{"compound": "Zn8SeTe7", "space_group": "No. 25", "method": "TPSSh", "computed VBM–CBM gap [eV]": 1.81}